Relaxed structures from a DFT study of the reaction GeH3(g) + H* → GeH4(g) (abstraction by a radical) at a surface Ge atom next to Si on H-covered Si(001)-2×1

They can include metastable forms, forms that only their symmetry keeps from distorting, and reference structures, such as a clean host or a free molecule. Many lattices were held, and may come from another functional. Learned potentials proposed many of the starting structures, and made any amorphous part.

A slab (2 Ge, 51 H and 111 Si atoms, net moment 1 μB), relaxed in r2SCAN+rVV10 with the first 64 atoms held:
164
Lattice="15.3748 0 0 0 15.3748 0 0 0 25" pbc="T T F"
H 1.922 0.789 6
H 5.766 0.789 6
H 9.609 0.789 6
H 13.453 0.789 6
H 1.922 3.055 6
H 5.766 3.055 6
H 9.609 3.055 6
H 13.453 3.055 6
H 1.922 4.633 6
H 5.766 4.633 6
H 9.609 4.633 6
H 13.453 4.633 6
H 1.922 6.899 6
H 5.766 6.899 6
H 9.609 6.899 6
H 13.453 6.899 6
H 1.922 8.476 6
H 5.766 8.476 6
H 9.609 8.476 6
H 13.453 8.476 6
H 1.922 10.742 6
H 5.766 10.742 6
H 9.609 10.742 6
H 13.453 10.742 6
H 1.922 12.32 6
H 5.766 12.32 6
H 9.609 12.32 6
H 13.453 12.32 6
H 1.922 14.586 6
H 5.766 14.586 6
H 9.609 14.586 6
H 13.453 14.586 6
Si 1.922 1.922 6.968
Si 5.766 1.922 6.968
Si 9.609 1.922 6.968
Si 13.453 1.922 6.968
Si 1.922 5.766 6.968
Si 5.766 5.766 6.968
Si 9.609 5.766 6.968
Si 13.453 5.766 6.968
Si 1.922 9.609 6.968
Si 5.766 9.609 6.968
Si 9.609 9.609 6.968
Si 13.453 9.609 6.968
Si 1.922 13.453 6.968
Si 5.766 13.453 6.968
Si 9.609 13.453 6.968
Si 13.453 13.453 6.968
Si 0 1.922 8.327
Si 3.844 1.922 8.327
Si 7.687 1.922 8.327
Si 11.531 1.922 8.327
Si 0 5.766 8.327
Si 3.844 5.766 8.327
Si 7.687 5.766 8.327
Si 11.531 5.766 8.327
Si 0 9.609 8.327
Si 3.844 9.609 8.327
Si 7.687 9.609 8.327
Si 11.531 9.609 8.327
Si 0 13.453 8.327
Si 3.844 13.453 8.327
Si 7.687 13.453 8.327
Si 11.531 13.453 8.327
Si 3.876 0 9.681
Si 7.654 0 9.681
Si 11.564 0 9.68
Si 15.341 0.001 9.68
Si 3.877 3.843 9.681
Si 7.655 3.844 9.683
Si 11.563 3.843 9.68
Si 15.342 3.843 9.68
Si 3.878 7.688 9.685
Si 7.653 7.688 9.685
Si 11.56 7.688 9.684
Si 15.342 7.688 9.683
Si 3.877 11.531 9.683
Si 7.654 11.53 9.685
Si 11.562 11.531 9.682
Si 15.343 11.531 9.682
Si 1.921 0.002 10.951
Si 9.61 0 10.95
Si 1.921 3.843 10.952
Si 9.611 3.844 10.954
Si 1.922 7.69 10.956
Si 9.605 7.689 10.96
Si 1.923 11.53 10.955
Si 9.609 11.528 10.957
Si 5.765 0 11.121
Si 13.452 0.001 11.119
Si 5.765 3.844 11.122
Si 13.453 3.841 11.117
Si 5.766 7.692 11.13
Si 13.451 7.687 11.12
Si 5.764 11.528 11.127
Si 13.453 11.533 11.118
Si 1.921 1.923 12.266
Si 9.61 1.92 12.266
Si 1.919 5.765 12.265
Si 9.608 5.764 12.271
Si 1.927 9.61 12.275
Si 9.602 9.609 12.28
Si 1.919 13.455 12.263
Si 9.61 13.454 12.264
Si 5.764 1.921 12.522
Si 13.453 1.922 12.52
Si 5.763 5.765 12.525
Si 13.452 5.761 12.515
Si 5.763 9.611 12.541
Si 13.452 9.613 12.516
Si 5.764 13.453 12.522
Si 13.452 13.455 12.518
Si 0.108 1.922 13.758
Si 3.732 1.922 13.76
Si 7.797 1.916 13.758
Si 11.422 1.921 13.758
Si 7.795 5.741 13.759
Si 0.104 5.762 13.755
Si 3.729 5.764 13.758
Si 11.426 5.76 13.758
Si 0.106 9.612 13.757
Si 3.734 9.612 13.784
Si 7.792 9.632 13.78
Si 11.427 9.613 13.761
Si 0.107 13.456 13.755
Si 3.73 13.456 13.755
Si 7.799 13.46 13.756
Si 11.423 13.455 13.756
Si 0.715 0.001 14.976
Si 3.123 0.001 14.976
Si 8.407 0 14.977
Si 10.814 0 14.976
Si 0.714 3.844 14.976
Si 3.122 3.844 14.978
Si 8.407 3.83 14.98
Si 10.814 3.84 14.978
Si 0.703 7.686 14.971
Si 3.108 7.68 14.978
Ge 8.415 7.68 15.02
Si 10.861 7.685 14.982
Si 0.709 11.535 14.975
Si 3.115 11.543 14.981
Si 10.819 11.536 14.977
Si 8.412 11.553 14.984
H 0.181 -0.001 16.369
H 7.872 -0.001 16.37
H 11.349 0 16.37
H 0.179 3.844 16.369
H 3.656 3.846 16.372
H 7.873 3.83 16.374
H 11.35 3.84 16.371
H 3.613 7.649 16.382
H 0.171 7.684 16.366
H 11.405 7.683 16.371
H 0.172 11.537 16.368
H 11.355 11.54 16.37
H 3.638 11.574 16.377
H 7.889 11.574 16.381
H 3.657 15.373 16.37
H 7.901 7.645 16.468
Ge 5.658 9.248 17.766
H 5.714 7.785 18.206
H 6.933 9.986 18.178
H 4.413 9.935 18.332

A slab (2 Ge, 51 H and 111 Si atoms, net moment 1 μB), relaxed in r2SCAN+rVV10 with the first 64 atoms held:
164
Lattice="15.3748 0 0 0 15.3748 0 0 0 25" pbc="T T F"
H 1.922 0.789 6
H 5.766 0.789 6
H 9.609 0.789 6
H 13.453 0.789 6
H 1.922 3.055 6
H 5.766 3.055 6
H 9.609 3.055 6
H 13.453 3.055 6
H 1.922 4.633 6
H 5.766 4.633 6
H 9.609 4.633 6
H 13.453 4.633 6
H 1.922 6.899 6
H 5.766 6.899 6
H 9.609 6.899 6
H 13.453 6.899 6
H 1.922 8.476 6
H 5.766 8.476 6
H 9.609 8.476 6
H 13.453 8.476 6
H 1.922 10.742 6
H 5.766 10.742 6
H 9.609 10.742 6
H 13.453 10.742 6
H 1.922 12.32 6
H 5.766 12.32 6
H 9.609 12.32 6
H 13.453 12.32 6
H 1.922 14.586 6
H 5.766 14.586 6
H 9.609 14.586 6
H 13.453 14.586 6
Si 1.922 1.922 6.968
Si 5.766 1.922 6.968
Si 9.609 1.922 6.968
Si 13.453 1.922 6.968
Si 1.922 5.766 6.968
Si 5.766 5.766 6.968
Si 9.609 5.766 6.968
Si 13.453 5.766 6.968
Si 1.922 9.609 6.968
Si 5.766 9.609 6.968
Si 9.609 9.609 6.968
Si 13.453 9.609 6.968
Si 1.922 13.453 6.968
Si 5.766 13.453 6.968
Si 9.609 13.453 6.968
Si 13.453 13.453 6.968
Si 0 1.922 8.327
Si 3.844 1.922 8.327
Si 7.687 1.922 8.327
Si 11.531 1.922 8.327
Si 0 5.766 8.327
Si 3.844 5.766 8.327
Si 7.687 5.766 8.327
Si 11.531 5.766 8.327
Si 0 9.609 8.327
Si 3.844 9.609 8.327
Si 7.687 9.609 8.327
Si 11.531 9.609 8.327
Si 0 13.453 8.327
Si 3.844 13.453 8.327
Si 7.687 13.453 8.327
Si 11.531 13.453 8.327
Si 3.876 0 9.681
Si 7.654 0 9.681
Si 11.565 0 9.68
Si 15.341 0 9.681
Si 3.877 3.843 9.681
Si 7.655 3.844 9.682
Si 11.564 3.843 9.68
Si 15.343 3.843 9.68
Si 3.878 7.688 9.684
Si 7.654 7.688 9.684
Si 11.56 7.688 9.684
Si 15.343 7.688 9.683
Si 3.877 11.531 9.683
Si 7.654 11.53 9.684
Si 11.562 11.531 9.682
Si 15.344 11.531 9.682
Si 1.921 0.002 10.951
Si 9.61 0 10.95
Si 1.922 3.843 10.952
Si 9.611 3.843 10.952
Si 1.923 7.69 10.956
Si 9.605 7.69 10.961
Si 1.923 11.53 10.955
Si 9.609 11.527 10.958
Si 5.765 0 11.12
Si 13.453 0.001 11.12
Si 5.765 3.843 11.121
Si 13.454 3.84 11.117
Si 5.766 7.69 11.128
Si 13.452 7.687 11.12
Si 5.765 11.529 11.125
Si 13.453 11.534 11.117
Si 1.921 1.922 12.267
Si 9.61 1.921 12.265
Si 1.92 5.765 12.265
Si 9.609 5.762 12.269
Si 1.927 9.61 12.276
Si 9.6 9.61 12.283
Si 1.92 13.455 12.264
Si 9.611 13.454 12.263
Si 5.765 1.921 12.522
Si 13.453 1.921 12.521
Si 5.763 5.764 12.524
Si 13.453 5.76 12.514
Si 5.763 9.61 12.537
Si 13.452 9.614 12.516
Si 5.765 13.454 12.521
Si 13.452 13.455 12.519
Si 0.109 1.922 13.759
Si 3.733 1.922 13.76
Si 7.798 1.916 13.757
Si 11.422 1.921 13.758
Si 7.795 5.74 13.755
Si 0.105 5.762 13.754
Si 3.73 5.764 13.76
Si 11.428 5.759 13.756
Si 0.105 9.612 13.756
Si 3.736 9.611 13.782
Si 7.788 9.631 13.785
Si 11.427 9.614 13.76
Si 0.108 13.455 13.757
Si 3.731 13.456 13.755
Si 7.799 13.46 13.754
Si 11.422 13.455 13.757
Si 0.717 0 14.977
Si 3.124 0 14.977
Si 8.407 0 14.976
Si 10.814 0 14.976
Si 0.715 3.844 14.977
Si 3.123 3.843 14.979
Si 8.406 3.831 14.978
Si 10.814 3.84 14.977
Si 0.702 7.686 14.969
Si 3.106 7.681 14.977
Ge 8.42 7.676 15.017
Si 10.864 7.684 14.978
Si 0.711 11.534 14.974
Si 3.117 11.542 14.98
Si 10.817 11.536 14.979
Si 8.41 11.554 14.985
H 0.182 -0.001 16.37
H 11.349 0 16.37
H 0.18 3.845 16.37
H 3.656 3.844 16.373
H 7.871 3.833 16.372
H 11.349 3.84 16.371
H 3.598 7.647 16.385
H 0.171 7.684 16.364
H 11.404 7.681 16.369
H 0.177 11.535 16.368
H 11.353 11.54 16.372
H 3.635 11.575 16.377
H 7.884 11.583 16.38
H 3.659 15.372 16.371
H 7.871 15.372 16.369
H 7.913 7.63 16.466
Ge 5.809 9.198 17.623
H 5.666 7.712 17.951
H 4.582 9.98 18.097
H 7.098 9.761 18.226

A slab (2 Ge, 51 H and 111 Si atoms, net moment 1 μB), relaxed in r2SCAN+rVV10 with the first 64 atoms held:
164
Lattice="15.3748 0 0 0 15.3748 0 0 0 25" pbc="T T F"
H 1.922 0.789 6
H 5.766 0.789 6
H 9.609 0.789 6
H 13.453 0.789 6
H 1.922 3.055 6
H 5.766 3.055 6
H 9.609 3.055 6
H 13.453 3.055 6
H 1.922 4.633 6
H 5.766 4.633 6
H 9.609 4.633 6
H 13.453 4.633 6
H 1.922 6.899 6
H 5.766 6.899 6
H 9.609 6.899 6
H 13.453 6.899 6
H 1.922 8.476 6
H 5.766 8.476 6
H 9.609 8.476 6
H 13.453 8.476 6
H 1.922 10.742 6
H 5.766 10.742 6
H 9.609 10.742 6
H 13.453 10.742 6
H 1.922 12.32 6
H 5.766 12.32 6
H 9.609 12.32 6
H 13.453 12.32 6
H 1.922 14.586 6
H 5.766 14.586 6
H 9.609 14.586 6
H 13.453 14.586 6
Si 1.922 1.922 6.968
Si 5.766 1.922 6.968
Si 9.609 1.922 6.968
Si 13.453 1.922 6.968
Si 1.922 5.766 6.968
Si 5.766 5.766 6.968
Si 9.609 5.766 6.968
Si 13.453 5.766 6.968
Si 1.922 9.609 6.968
Si 5.766 9.609 6.968
Si 9.609 9.609 6.968
Si 13.453 9.609 6.968
Si 1.922 13.453 6.968
Si 5.766 13.453 6.968
Si 9.609 13.453 6.968
Si 13.453 13.453 6.968
Si 0 1.922 8.327
Si 3.844 1.922 8.327
Si 7.687 1.922 8.327
Si 11.531 1.922 8.327
Si 0 5.766 8.327
Si 3.844 5.766 8.327
Si 7.687 5.766 8.327
Si 11.531 5.766 8.327
Si 0 9.609 8.327
Si 3.844 9.609 8.327
Si 7.687 9.609 8.327
Si 11.531 9.609 8.327
Si 0 13.453 8.327
Si 3.844 13.453 8.327
Si 7.687 13.453 8.327
Si 11.531 13.453 8.327
Si 3.876 0 9.681
Si 7.654 0 9.681
Si 11.564 0 9.681
Si 15.341 0 9.681
Si 3.876 3.843 9.681
Si 7.656 3.844 9.683
Si 11.565 3.844 9.681
Si 15.343 3.843 9.68
Si 3.877 7.688 9.683
Si 7.654 7.688 9.683
Si 11.561 7.687 9.685
Si 15.342 7.688 9.683
Si 3.876 11.531 9.681
Si 7.656 11.53 9.684
Si 11.564 11.531 9.682
Si 15.344 11.531 9.681
Si 1.921 0.002 10.952
Si 1.922 3.844 10.954
Si 9.611 3.844 10.956
Si 1.922 7.689 10.955
Si 9.606 7.687 10.961
Si 1.922 11.531 10.954
Si 9.611 11.529 10.957
Si 9.61 15.373 10.951
Si 5.764 0 11.12
Si 13.452 0 11.121
Si 5.764 3.84 11.12
Si 13.456 3.841 11.118
Si 5.765 7.688 11.124
Si 13.452 7.687 11.122
Si 5.764 11.533 11.121
Si 13.455 11.533 11.118
Si 1.922 1.923 12.268
Si 9.61 1.919 12.265
Si 1.921 5.766 12.267
Si 9.611 5.768 12.277
Si 1.925 9.61 12.271
Si 9.611 9.605 12.279
Si 1.919 13.456 12.264
Si 9.608 13.453 12.266
Si 5.765 1.92 12.522
Si 13.453 1.921 12.522
Si 5.759 5.763 12.519
Si 13.457 5.76 12.518
Si 5.76 9.612 12.523
Si 13.456 9.614 12.518
Si 5.764 13.455 12.522
Si 13.451 13.454 12.521
Si 0.109 1.923 13.76
Si 3.733 1.923 13.761
Si 7.798 1.913 13.756
Si 11.421 1.919 13.758
Si 7.784 5.737 13.756
Si 0.11 5.765 13.76
Si 3.732 5.766 13.76
Si 11.432 5.759 13.761
Si 0.109 9.611 13.759
Si 3.734 9.613 13.77
Si 7.784 9.631 13.759
Si 11.432 9.614 13.763
Si 0.107 13.456 13.757
Si 3.731 13.457 13.755
Si 7.796 13.457 13.759
Si 11.42 13.452 13.759
Si 0.716 0.001 14.977
Si 3.124 0.001 14.977
Si 10.813 -0.001 14.978
Si 0.717 3.844 14.978
Si 3.125 3.845 14.979
Si 8.405 3.827 14.976
Si 10.812 3.839 14.978
Si 0.715 7.688 14.977
Si 3.124 7.687 14.979
Ge 8.417 7.683 15
Si 10.87 7.686 14.982
Si 0.713 11.534 14.974
Si 3.118 11.541 14.975
Si 8.402 11.541 14.98
Si 10.811 11.533 14.98
Si 8.406 15.373 14.978
H 0.182 -0.001 16.371
H 7.871 0 16.372
H 11.348 -0.001 16.371
H 0.183 3.844 16.372
H 3.659 3.847 16.373
H 7.871 3.827 16.369
H 11.344 3.835 16.373
H 0.183 7.687 16.372
H 3.651 7.677 16.376
H 11.415 7.684 16.37
H 0.18 11.535 16.369
H 7.868 11.539 16.374
H 11.344 11.539 16.375
H 3.64 11.563 16.372
H 3.658 15.372 16.371
H 6.75 8.43 17.183
H 5 10.12 17.698
Ge 5.921 9.067 18.299
H 5.088 7.996 18.989
H 6.853 9.722 19.31

A slab (2 Ge, 51 H and 111 Si atoms, net moment 1 μB), relaxed in r2SCAN+rVV10 with the first 64 atoms held:
164
Lattice="15.3748 0 0 0 15.3748 0 0 0 25" pbc="T T F"
H 1.922 0.789 6
H 5.766 0.789 6
H 9.609 0.789 6
H 13.453 0.789 6
H 1.922 3.055 6
H 5.766 3.055 6
H 9.609 3.055 6
H 13.453 3.055 6
H 1.922 4.633 6
H 5.766 4.633 6
H 9.609 4.633 6
H 13.453 4.633 6
H 1.922 6.899 6
H 5.766 6.899 6
H 9.609 6.899 6
H 13.453 6.899 6
H 1.922 8.476 6
H 5.766 8.476 6
H 9.609 8.476 6
H 13.453 8.476 6
H 1.922 10.742 6
H 5.766 10.742 6
H 9.609 10.742 6
H 13.453 10.742 6
H 1.922 12.32 6
H 5.766 12.32 6
H 9.609 12.32 6
H 13.453 12.32 6
H 1.922 14.586 6
H 5.766 14.586 6
H 9.609 14.586 6
H 13.453 14.586 6
Si 1.922 1.922 6.968
Si 5.766 1.922 6.968
Si 9.609 1.922 6.968
Si 13.453 1.922 6.968
Si 1.922 5.766 6.968
Si 5.766 5.766 6.968
Si 9.609 5.766 6.968
Si 13.453 5.766 6.968
Si 1.922 9.609 6.968
Si 5.766 9.609 6.968
Si 9.609 9.609 6.968
Si 13.453 9.609 6.968
Si 1.922 13.453 6.968
Si 5.766 13.453 6.968
Si 9.609 13.453 6.968
Si 13.453 13.453 6.968
Si 0 1.922 8.327
Si 3.844 1.922 8.327
Si 7.687 1.922 8.327
Si 11.531 1.922 8.327
Si 0 5.766 8.327
Si 3.844 5.766 8.327
Si 7.687 5.766 8.327
Si 11.531 5.766 8.327
Si 0 9.609 8.327
Si 3.844 9.609 8.327
Si 7.687 9.609 8.327
Si 11.531 9.609 8.327
Si 0 13.453 8.327
Si 3.844 13.453 8.327
Si 7.687 13.453 8.327
Si 11.531 13.453 8.327
Si 3.876 0 9.682
Si 7.654 0 9.682
Si 11.565 0 9.681
Si 15.342 0 9.682
Si 3.876 3.843 9.681
Si 7.657 3.844 9.684
Si 11.565 3.843 9.681
Si 15.343 3.843 9.68
Si 3.877 7.687 9.683
Si 7.655 7.687 9.684
Si 11.56 7.687 9.686
Si 15.341 7.687 9.683
Si 3.877 11.532 9.681
Si 7.657 11.53 9.684
Si 11.565 11.531 9.681
Si 15.344 11.532 9.68
Si 1.922 -0.001 10.954
Si 9.61 0 10.952
Si 1.922 3.842 10.952
Si 9.612 3.847 10.957
Si 1.921 7.687 10.954
Si 9.605 7.687 10.963
Si 1.923 11.531 10.953
Si 9.612 11.528 10.957
Si 5.765 0 11.121
Si 13.453 -0.001 11.122
Si 5.765 3.841 11.12
Si 13.456 3.84 11.117
Si 5.766 7.687 11.124
Si 13.452 7.687 11.123
Si 5.765 11.533 11.12
Si 13.456 11.534 11.117
Si 1.922 1.921 12.267
Si 9.61 1.921 12.265
Si 1.92 5.764 12.266
Si 9.61 5.77 12.282
Si 1.922 9.61 12.267
Si 9.61 9.605 12.282
Si 1.922 13.452 12.268
Si 9.61 13.453 12.265
Si 5.765 1.92 12.522
Si 13.453 1.921 12.522
Si 5.759 5.762 12.521
Si 13.455 5.758 12.517
Si 5.759 9.611 12.521
Si 13.455 9.615 12.517
Si 5.765 13.453 12.522
Si 13.453 13.452 12.522
Si 0.11 1.921 13.759
Si 3.733 1.921 13.76
Si 7.798 1.915 13.757
Si 11.421 1.921 13.759
Si 7.781 5.742 13.761
Si 0.108 5.762 13.757
Si 3.73 5.763 13.76
Si 11.432 5.76 13.764
Si 0.108 9.611 13.757
Si 3.732 9.61 13.763
Si 7.782 9.631 13.761
Si 11.432 9.613 13.764
Si 0.11 13.452 13.76
Si 3.734 13.452 13.761
Si 7.798 13.458 13.757
Si 11.421 13.452 13.759
Si 0.718 -0.001 14.977
Si 3.125 -0.001 14.978
Si 8.406 -0.001 14.976
Si 10.814 -0.001 14.976
Si 0.717 3.842 14.977
Si 3.124 3.842 14.979
Si 8.402 3.83 14.978
Si 10.811 3.84 14.98
Si 0.71 7.686 14.971
Si 3.116 7.686 14.971
Ge 8.414 7.687 15.007
Si 10.869 7.687 14.983
Si 0.718 11.53 14.978
Si 3.125 11.531 14.98
Si 8.402 11.543 14.978
Si 10.811 11.533 14.98
H 0.184 -0.001 16.371
H 3.659 0 16.372
H 7.871 -0.001 16.369
H 11.348 0 16.37
H 0.182 3.842 16.371
H 3.657 3.843 16.373
H 7.867 3.832 16.371
H 11.342 3.835 16.374
H 0.18 7.686 16.367
H 3.631 7.683 16.371
H 11.413 7.686 16.372
H 0.184 11.529 16.372
H 3.657 11.532 16.375
H 7.866 11.539 16.371
H 11.342 11.539 16.375
H 6.338 8.006 17.374
H 4.613 9.309 18.61
Ge 5.521 8.088 18.661
H 4.674 6.831 18.804
H 6.462 8.203 19.854

A slab (2 Ge, 51 H and 111 Si atoms, net moment 1 μB), relaxed in r2SCAN+rVV10 with the first 64 atoms held:
164
Lattice="15.3748 0 0 0 15.3748 0 0 0 25" pbc="T T F"
H 1.922 0.789 6
H 5.766 0.789 6
H 9.609 0.789 6
H 13.453 0.789 6
H 1.922 3.055 6
H 5.766 3.055 6
H 9.609 3.055 6
H 13.453 3.055 6
H 1.922 4.633 6
H 5.766 4.633 6
H 9.609 4.633 6
H 13.453 4.633 6
H 1.922 6.899 6
H 5.766 6.899 6
H 9.609 6.899 6
H 13.453 6.899 6
H 1.922 8.476 6
H 5.766 8.476 6
H 9.609 8.476 6
H 13.453 8.476 6
H 1.922 10.742 6
H 5.766 10.742 6
H 9.609 10.742 6
H 13.453 10.742 6
H 1.922 12.32 6
H 5.766 12.32 6
H 9.609 12.32 6
H 13.453 12.32 6
H 1.922 14.586 6
H 5.766 14.586 6
H 9.609 14.586 6
H 13.453 14.586 6
Si 1.922 1.922 6.968
Si 5.766 1.922 6.968
Si 9.609 1.922 6.968
Si 13.453 1.922 6.968
Si 1.922 5.766 6.968
Si 5.766 5.766 6.968
Si 9.609 5.766 6.968
Si 13.453 5.766 6.968
Si 1.922 9.609 6.968
Si 5.766 9.609 6.968
Si 9.609 9.609 6.968
Si 13.453 9.609 6.968
Si 1.922 13.453 6.968
Si 5.766 13.453 6.968
Si 9.609 13.453 6.968
Si 13.453 13.453 6.968
Si 0 1.922 8.327
Si 3.844 1.922 8.327
Si 7.687 1.922 8.327
Si 11.531 1.922 8.327
Si 0 5.766 8.327
Si 3.844 5.766 8.327
Si 7.687 5.766 8.327
Si 11.531 5.766 8.327
Si 0 9.609 8.327
Si 3.844 9.609 8.327
Si 7.687 9.609 8.327
Si 11.531 9.609 8.327
Si 0 13.453 8.327
Si 3.844 13.453 8.327
Si 7.687 13.453 8.327
Si 11.531 13.453 8.327
Si 3.876 0 9.682
Si 7.655 0 9.682
Si 11.565 0 9.681
Si 15.342 0 9.682
Si 3.877 3.843 9.681
Si 7.658 3.844 9.683
Si 11.566 3.843 9.681
Si 15.344 3.843 9.68
Si 3.877 7.687 9.682
Si 7.656 7.687 9.683
Si 11.561 7.687 9.686
Si 15.341 7.687 9.682
Si 3.877 11.532 9.681
Si 7.658 11.53 9.683
Si 11.566 11.531 9.681
Si 15.344 11.532 9.68
Si 1.922 0 10.954
Si 9.61 -0.001 10.952
Si 1.923 3.843 10.953
Si 9.613 3.846 10.956
Si 1.921 7.687 10.953
Si 9.606 7.687 10.962
Si 1.923 11.532 10.953
Si 9.613 11.528 10.956
Si 5.765 0 11.121
Si 13.454 0 11.122
Si 5.765 3.84 11.119
Si 13.456 3.841 11.118
Si 5.766 7.687 11.122
Si 13.452 7.687 11.124
Si 5.765 11.534 11.119
Si 13.457 11.533 11.118
Si 1.923 1.922 12.267
Si 9.611 1.921 12.265
Si 1.921 5.765 12.266
Si 9.611 5.769 12.28
Si 1.921 9.609 12.266
Si 9.611 9.605 12.279
Si 1.923 13.453 12.268
Si 9.611 13.453 12.265
Si 5.766 1.92 12.522
Si 13.454 1.921 12.522
Si 5.759 5.762 12.518
Si 13.456 5.76 12.519
Si 5.76 9.612 12.518
Si 13.456 9.614 12.519
Si 5.766 13.454 12.522
Si 13.454 13.452 12.522
Si 0.111 1.921 13.76
Si 3.735 1.922 13.76
Si 7.799 1.915 13.757
Si 11.422 1.921 13.759
Si 7.782 5.74 13.758
Si 0.111 5.764 13.76
Si 3.732 5.765 13.759
Si 11.432 5.76 13.764
Si 0.111 9.61 13.759
Si 3.732 9.61 13.759
Si 7.782 9.633 13.757
Si 11.432 9.614 13.764
Si 0.111 13.452 13.76
Si 3.735 13.453 13.76
Si 7.799 13.458 13.758
Si 11.421 13.452 13.759
Si 0.719 -0.001 14.978
Si 3.127 0 14.978
Si 8.407 -0.001 14.976
Si 10.815 -0.001 14.976
Si 0.719 3.843 14.978
Si 3.127 3.844 14.978
Si 8.403 3.83 14.977
Si 10.811 3.84 14.979
Si 0.719 7.687 14.977
Si 3.127 7.688 14.976
Ge 8.411 7.687 15.002
Si 10.865 7.687 14.982
Si 0.719 11.531 14.978
Si 3.126 11.531 14.978
Si 8.403 11.542 14.978
Si 10.811 11.533 14.98
H 0.186 -0.001 16.372
H 3.66 0 16.372
H 7.872 -0.001 16.37
H 11.349 -0.001 16.37
H 0.185 3.843 16.372
H 3.662 3.846 16.372
H 7.869 3.832 16.371
H 11.343 3.835 16.374
H 0.186 7.688 16.371
H 3.66 7.689 16.37
H 11.407 7.687 16.371
H 0.185 11.53 16.372
H 3.66 11.531 16.372
H 7.868 11.537 16.372
H 11.344 11.539 16.374
H 6.72 7.963 17.576
H 4.669 7.81 18.986
Ge 6.158 8.128 18.988
H 6.372 9.562 19.453
H 6.88 7.177 19.933
